Computed values

Formula, Symmetry, Method, Remark, Result, observed
Mg2Ru3PdSn2, P-4m2, r2SCAN meta-GGA, -, net magnetic moment 0.00 μB per atom, -
URuAl, P-62m, r2SCAN meta-GGA, -, density 11.01 g/cm³; energy above competing phases 46 meV/atom; cohesive energy 5.59 eV/atom; states at Fermi level 1.03 per eV per atom, -
Na2ThGe2O7, P-1, r2SCAN meta-GGA, -, density 4.87 g/cm³; energy above competing phases 40 meV/atom; cohesive energy 5.43 eV/atom, -
YCuO3, R-3c, "r2SCAN linear response, mean field", -, mean-field Néel temperature by linear response 969 K, -
Pd2IBr3, C2, HSE06+D3, -, formation energy -0.38 eV per atom, -
BaRh2Si2, I4/mmm, r2SCAN meta-GGA, -, formation energy -0.94 eV per atom, -
Zr5TiAl2, I4/mmm, r2SCAN meta-GGA, -, formation energy -0.28 eV per atom, -
Ca2Ni17, R-3m, r2SCAN meta-GGA, -, largest atomic moment 0.74 μB; magnetisation 0.51 T; size of the spin polarisation at Fermi level 67 %; lead of parallel spins over the best other order 48 meV per magnetic atom, -
TlWCl5, C2/m, r2SCAN meta-GGA, -, net magnetic moment 0.00 μB per atom, -
Pb2SiO4, Cc, GGA-PBE, -, density 6.32 g/cm³; cohesive energy 5.11 eV/atom, Pb2SiO4 (monoclinic): density = 7.6 g/cm³ (298 K)
Rb4Cr2I7Br2, Cmm2, r2SCAN+U, the magnetic order is undecided, net magnetic moment 0.00 μB per atom, -
BeCoO2, I-42d, r2SCAN+U, -, formation energy -2.10 eV per atom, -
Li2CaSiO4 (lithium calcium orthosilicate), I-42m, r2SCAN meta-GGA, -, density 2.97 g/cm³; energy above competing phases -19 meV/atom; cohesive energy 5.57 eV/atom, -
Tl2CdGeSe4, I-42m, HSEsol, -, net magnetic moment 0.00 μB per atom, -
Sc2Ni3Ge, P63/mmc, GGA-PBE, -, volume 14.4 Å³ per atom, -
TlLaSe2, P-3m1, HSE06 hybrid DFT, -, computed least direct gap 2.51 eV; density 6.32 g/cm³, -
TlMn3O6, Cm, r2SCAN+rVV10, -, shear modulus 27 GPa; Young's modulus 72 GPa, -
BaPbTi2O6, R3m, HSE06 hybrid DFT, -, computed least direct gap 3.98 eV, -
SeBrF, P21, r2SCAN+D4, -, lattice energy 56.9 kJ/mol, -
LiMgBi, P6_3mc, HSE06 hybrid DFT, -, computed least direct gap 0.67 eV, "LiMgBi (antifluorite type, F-43m): band gap = 0.4 eV"
PaIr2Ga, P63/mmc, r2SCAN meta-GGA, -, computed band gap 0.00 eV, -
NaLiGeO3, C2/m, r2SCAN meta-GGA, -, volume 9.4 Å³ per atom, -
MnPtTe2S, P-3m1, r2SCAN+rVV10, -, largest atomic moment 4.01 μB; magnetisation 0.00 T; size of the spin polarisation at Fermi level 0.0 %; lead of parallel spins over the best other order -219 meV per magnetic atom, -
ZnCrF6, R-3, r2SCAN meta-GGA, -, largest atomic moment 1.63 μB; magnetisation 0.24 T; lead of parallel spins over the best other order 1 meV per magnetic atom, -